Computed values

Compound  Space group  System  Functional  Remark  Phonon frequency (below which 50% of the heat is carried) [THz]  Phonon mean free path (below which 50% of the heat is carried) [nm]
wurtzite gallium mononitride  P6<sub>3</sub>mc, #186  gallium-site niobium (Nb<sub>Ga</sub>), 1 × 10²⁰ cm⁻³ defects in the +1 charge state, 1 unpaired electron each, at 300 K in the relaxation time approximation, excluding scattering by free carriers  PBEsol (partly with r2SCAN force constants) + T-matrix and Boltzmann transport  the same calculation in r2SCAN missed its lab check on dopants that give free carriers; the defect's scattering is probably a little low; leaves out scattering by the defect's spin or reorientation; from a small supercell, whose images affect the defect strongly; sensitive to a small gap between the defect's levels  3.2  190